First-principles data

r2SCAN+SOC run on ZrTa2Fe3 in P4/mmm, spins ferromagnetic finished: net magnetic moment = 0.37 μB/atom
PET-OMAD-S+D3(BJ) (machine-learned potential) run on Mg3Cd3Se4Te2 in P3m1 finished: elastic constant C44 = 9.73 GPa, Poisson's ratio (Hill average) = 0.388, longitudinal speed of sound in a polycrystal = 3.619 km/s, transverse speed of sound in a polycrystal = 1.546 km/s, elastic Debye temperature = 170.8 K
PET-OMat-S (machine-learned potential) run on Sc4Zr2Al2SiC in I4/mmm, -3.6% uniaxial strain along [100] finished: volume = 20.7 Å³/atom
SevenNet-0 (machine-learned potential) run on Ir3CuAl3 in R3m finished: bulk modulus = 198 GPa